Computed values

compound & space group & case & method & remark & ρλ at constant λ [×10⁻¹⁶ Ω m²] \\
\hline
cubic YPd2Sn & Fm-3m, #225 & r2SCAN-relaxed structure & r2SCAN+SOC & the lattice has imaginary phonons at 295 K in one or more functionals & 14.4 \\